First-principles data

DD-PBE0 predicts that vacant O site in amorphous In–Ga–Sn oxide (In:Ga:Sn = 1:1:1) (Fermi level at the conduction band edge, relative to ½O2) (remark: a learned potential made the glass; not checked against measurements; some of its traps are shallow in r2SCAN, and may ionise in a larger cell) has a root-mean-square deviation of the formation energy from its site average, charge 0 of 0.60 eV.